Calculated properties

1. TlCa₂SbTe₄ (Cmmm): PBEsol, harmonic lowest Γ-point optical phonon frequency (PBEsol, negative if imaginary) 36 cm-1, ω_max(Γ) (PBEsol, no NAC) 192 cm-1, min ωph(q) over cell-doubling q (PBEsol, < 0 if imaginary) 25 cm-1, most negative phonon frequency (PBEsol, 0 if no imaginary modes) 0 cm-1, upper edge of the PBEsol phonon spectrum 192 cm-1, centroid of the PBEsol phonon density of states 98 cm-1
2. BaCu₂As₄ (I4/mmm), element: Ba: PBEsol, harmonic lowest Γ-point optical phonon frequency (PBEsol, negative if imaginary) -19 cm-1, ω_max(Γ) (PBEsol, no NAC) 264 cm-1, min ωph(q) over cell-doubling q (PBEsol, < 0 if imaginary) -26 cm-1, most negative phonon frequency (PBEsol, 0 if no imaginary modes) -26 cm-1, upper edge of the PBEsol phonon spectrum 267 cm-1
3. Heusler Pd₂ZrIn: PBEsol, harmonic lowest Γ-point optical phonon frequency (PBEsol, negative if imaginary) 77 cm-1, ω_max(Γ) (PBEsol, no NAC) 168 cm-1, min ωph(q) over cell-doubling q (PBEsol, < 0 if imaginary) 43 cm-1, ω of the most unstable phonon (PBEsol, imaginary given as negative, 0 if none) 0 cm-1, upper edge of the PBEsol phonon spectrum 188 cm-1, centroid of the PBEsol phonon density of states 116 cm-1
4. Ca3Cd2 (P4/mbm): PBEsol, harmonic lowest Γ-point optical phonon frequency (PBEsol, negative if imaginary) 66 cm-1, ω_max(Γ) (PBEsol, no NAC) 166 cm-1, min ωph(q) over cell-doubling q (PBEsol, < 0 if imaginary) 21 cm-1, most negative phonon frequency (PBEsol, 0 if no imaginary modes) 0 cm-1, upper edge of the PBEsol phonon spectrum 169 cm-1, centroid of the PBEsol phonon density of states 105 cm-1
5. LaPt₂CdIn (I4̄m2), element: La: PBEsol, harmonic lowest Γ-point optical phonon frequency (PBEsol, negative if imaginary) 59 cm-1, ω_max(Γ) (PBEsol, no NAC) 165 cm-1, min ωph(q) over cell-doubling q (PBEsol, < 0 if imaginary) 24 cm-1, most negative phonon frequency (PBEsol, 0 if no imaginary modes) 0 cm-1, upper edge of the PBEsol phonon spectrum 192 cm-1, centroid of the PBEsol phonon density of states 99 cm-1
6. TiCuSn (P63mc), element: Sn: PBEsol, harmonic lowest Γ-point optical phonon frequency (PBEsol, negative if imaginary) 76 cm-1, ω_max(Γ) (PBEsol, no NAC) 239 cm-1, min ωph(q) over cell-doubling q (PBEsol, < 0 if imaginary) 67 cm-1, most negative phonon frequency (PBEsol, 0 if no imaginary modes) 0 cm-1, upper edge of the PBEsol phonon spectrum 260 cm-1, centroid of the PBEsol phonon density of states 161 cm-1
7. beta-Er₂Si₂O₇: PBEsol, harmonic lowest Γ-point optical phonon frequency (PBEsol, negative if imaginary) 88 cm-1, ω_max(Γ) (PBEsol, no NAC) 1066 cm-1, min ωph(q) over cell-doubling q (PBEsol, < 0 if imaginary) 55 cm-1, most negative phonon frequency (PBEsol, 0 if no imaginary modes) 0 cm-1, upper edge of the PBEsol phonon spectrum 1131 cm-1, centroid of the PBEsol phonon density of states 435 cm-1
8. GdMnOsH6 (F-43m), element: H: PBEsol, harmonic lowest Γ-point optical phonon frequency (PBEsol, negative if imaginary) 70 cm-1, ω_max(Γ) (PBEsol, no NAC) 1890 cm-1, min ωph(q) over cell-doubling q (PBEsol, < 0 if imaginary) 24 cm-1, most negative phonon frequency (PBEsol, 0 if no imaginary modes) 0 cm-1, upper edge of the PBEsol phonon spectrum 1890 cm-1, centroid of the PBEsol phonon density of states 701 cm-1
9. Ra2SrF6 (Immm): PBEsol, harmonic lowest Γ-point optical phonon frequency (PBEsol, negative if imaginary) 63 cm-1, ω_max(Γ) (PBEsol, no NAC) 307 cm-1, min ωph(q) over cell-doubling q (PBEsol, < 0 if imaginary) 44 cm-1, most negative phonon frequency (PBEsol, 0 if no imaginary modes) 0 cm-1, upper edge of the PBEsol phonon spectrum 336 cm-1, centroid of the PBEsol phonon density of states 176 cm-1
10. α-LiGaO₂ (R3̄m): PBEsol, harmonic lowest Γ-point optical phonon frequency (PBEsol, negative if imaginary) 208 cm-1, ω_max(Γ) (PBEsol, no NAC) 567 cm-1, min ωph(q) over cell-doubling q (PBEsol, < 0 if imaginary) 74 cm-1, most negative phonon frequency (PBEsol, 0 if no imaginary modes) 0 cm-1, upper edge of the PBEsol phonon spectrum 653 cm-1, centroid of the PBEsol phonon density of states 357 cm-1
11. RbOH·H₂O (Cmc2₁): PBEsol, harmonic lowest Γ-point optical phonon frequency (PBEsol, negative if imaginary) 46 cm-1, ω_max(Γ) (PBEsol, no NAC) 3521 cm-1, min ωph(q) over cell-doubling q (PBEsol, < 0 if imaginary) 34 cm-1, most negative phonon frequency (PBEsol, 0 if no imaginary modes) 0 cm-1, upper edge of the PBEsol phonon spectrum 3522 cm-1, centroid of the PBEsol phonon density of states 912 cm-1
12. Rh₂ZnH₂ (I4/mmm), element: H: PBEsol, harmonic lowest Γ-point optical phonon frequency (PBEsol, negative if imaginary) -127 cm-1, ω_max(Γ) (PBEsol, no NAC) 914 cm-1, min ωph(q) over cell-doubling q (PBEsol, < 0 if imaginary) -153 cm-1, upper edge of the PBEsol phonon spectrum 960 cm-1